SrRh2Ga2 [Fddd] | DFT-r2SCAN | electron occupation of the 4d subshell per rhodium atom: 8.5 | mean energy of the filled rhodium 4d states measured from the Fermi level: -2.36 eV | electron occupation of the 4s subshell per gallium atom: 1.3 | mean energy of the filled gallium 4s states measured from the Fermi level: -6.59 eV | electron occupation of the 4p subshell per gallium atom: 2.1 | mean energy of the filled gallium 4p states measured from the Fermi level: -2.69 eV
Cs$_{3}$Hg$_{2}$CdBr$_{9}$ [No. 164] | r2SCAN+rVV10 | electron occupation of the 4p subshell per bromine atom: 5.6 | mean energy of the filled bromine 4p states measured from the Fermi level: -1.58 eV